Simulation summary

crystal	space group	system	theory	remark	result
wurtzite gallium nitride	P63mc	V_Ga-Si_Ga associate, charge -1, spin 1/2, about C1 symmetry, nucleus: Ga with 4 N at 1.92 to 1.96 Å, 1.92 Å from the atom with the most spin, the lower in isotropic coupling's size of 2 such	PBEsol on HSE06 geometries	-	quadrupole coupling eQVzz/h of ⁶⁹Ga 13.6 MHz; net spin on the atom (in its Voronoi cell) -0.003 electrons
Cs–Re pair (neutral atoms, isolated)	-	lowest electronic state found, relative to the separate atoms	scalar-relativistic CCSD(T)	not checked against measurements; lacks spin-orbit coupling, which matters here	interaction energy (1.2 Å apart) 142.7 eV; interaction energy (1.3 Å apart) 94.69 eV; interaction energy (1.4 Å apart) 62.98 eV; interaction energy (1.5 Å apart) 42.24 eV; interaction energy (1.6 Å apart) 28.20 eV; interaction energy (1.8 Å apart) 12.27 eV
gas-phase reaction GeH3(NEt2) → GeH4 + EtN=CHMe	-	-	r2SCAN-D4//PBE0-D3(BJ)	not checked against measurements	reaction enthalpy at 298 K 60.6 kJ/mol
single Fe atom on freestanding monolayer 1H-MoS2 with a V_Mo defect	-	-	r2SCAN+rVV10	this method missed its lab check	binding energy (at its deepest site, against the free atom, positive if bound) 8.89 eV; energy relative to bulk Fe (at its deepest site) -4.01 eV; energy relative to an adatom on the pristine sheet (at its deepest site) -6.82 eV
cubic NiSi2 (nickel disilicide)	Fm-3m	N substituting for Si in an off-center position	GGA-PBEsol	not checked against measurements; the real crystal may never be dilute in its defects; a host atom left its site as it relaxed	formation energy relative to that of N's most stable site (extreme Ni-rich limit, where a native defect costs no energy) 0.48 eV; formation energy relative to that of N's most stable site (extreme Si-rich limit, where a native defect costs no energy) 2.34 eV; formation energy relative to that of N's most stable site (chemical potentials midway between their two extremes) 1.27 eV
gaseous NbF5(AsH3)⁻	-	doublet, anion of: (arsine)pentafluoroniobium	ωB97X-D3(BJ)	-	largest F-Nb-F angle 178 degrees
amorphous Si3N4 with surface densities of 4.3 NH2 and 4.3 NH per nm²	-	reaction N-H* + MoO2Cl2 → N-MoO2Cl* + HCl at a full inhibitor layer of hexafluoroacetylacetone (enol) (bound by Hhfac + NH2* → C5HO2F6* + NH3; 1.7 per nm²), less one molecule per cell,, 1.16 nm² cell	HSE06-D3(BJ)//r2SCAN+rVV10	not checked against measurements; its edge-sharing tetrahedra may be unusually reactive; one patch of a glass that a learned potential made; the slab has a lower form	reaction energy (from the separated reactants to the separated products) -0.41 eV
bare Ru(0001)	-	MoCl5 adsorbed on a full inhibitor layer of acetylacetone (enol) (bound by Hacac → C5H7O2* + ½ H2; 2.5 per nm²), less one molecule per cell,, 1.57 nm² cell, gas at 10 Pa	transition-state theory on rev-vdW-DF2//r2SCAN+rVV10	not checked against measurements; with estimated vibrations	log10 of the equilibrium fractional coverage by the intact molecule, ignoring reactions (400 °C) 0.0
Ru(Me-amd)2(CO) adsorbed on Al-terminated RuAl(100)	-	Me-amd: N,N'-dimethylacetamidinate	rev-vdW-DF2	-	C-O bond length within the adsorbate 1.18 Å
reaction of H3PO4 with Ge(OH)F2–OGe(OH)3 (model compound for GeO2) that cleaves the Ge–O linkage in aqueous solution	-	3 further explicit waters, etchant at 1 mol/L, associative path	ωB97M-V/SMD//B3LYP-D4	this method missed its lab check	electronic energy of the reactant complex relative to the separated reactants -67.9 kJ/mol; electronic energy of the first transition state relative to the separated reactants (Ge-O forms) -62.8 kJ/mol; electronic energy of the first intermediate relative to the separated reactants (adduct) -100.2 kJ/mol; electronic energy of the second transition state relative to the separated reactants (Ge-O forms) -76.8 kJ/mol; electronic energy of the second intermediate relative to the separated reactants (adduct) -101.9 kJ/mol; electronic energy of the third transition state relative to the separated reactants (H transfer) -79.1 kJ/mol
organosilicate glass (SiCOH) with CH3/Si = 1 (Si22C22O33H66 model)	-	one CH4 molecule, at one cell's bottleneck, centred 1.79 Å from the nearest atom of the undisturbed glass, closest contact H to O 2.25 Å, at the transition state	r2SCAN+rVV10	the glass is a bond-switching model; one of the path's saddles is unconfirmed, so the barrier may be too low; a lower path may be missing	harmonic wavenumber of the guest with the glass held still (13th highest mode) 190 cm-1; harmonic wavenumber of the guest with the glass held still (14th highest mode) 150 cm-1
the gas-phase dissociation MnCl(CO)5⁻ → Mn(CO)5⁻ + Cl	-	-	ωB97M-V//ωB97X-D3(BJ)	not checked against measurements; far from the other functionals; the double hybrid and the other functionals disagree	dissociation energy at 0 K 2.35 eV
HCl/bixbyite-In2O3(111) (clean surface)	-	coverage 0.56 per nm², reacted: split into Cl (on In) and H (on O), 1 Cl-H bond opened	RPBE-D3//r2SCAN+rVV10	not checked against measurements; other products may be lower	reactive adsorption energy from the gas (negative if exothermic) -2.30 eV
a free-standing (101) film of 8 cation layers cut from polar orthorhombic (Pca21) ZrO2	-	polar axis c, with 3 H2O taken up on each face per 37 Å² cell	r2SCAN on r2SCAN+rVV10 geometries	not checked against measurements; it may have no barrier to the lower form; sensitive to the arrangement of H; only metastable	vacuum level at the polarization's positive face minus that at its negative face -2.50 eV
gaseous (SiMe2OMe)2O	-	name: 1,3-dimethoxytetramethyldisiloxane	binary-encounter-Bethe (BEB) theory on Hartree-Fock orbitals with an ωB97M-V threshold	-	peak total electron-impact ionization cross section 26.1 Å²
HBr adsorbed on Si(100)-(2×1), with one OH and one H on each dimer, and every OH on the same side of the row	-	coverage 0.85 per nm², reacted: split into Br (unbound) and H (on O), 1 Br-H bond opened	ωB97M-V//r2SCAN+rVV10	not checked against measurements; other products may be lower	reactive adsorption energy from the gas (negative if exothermic) -0.44 eV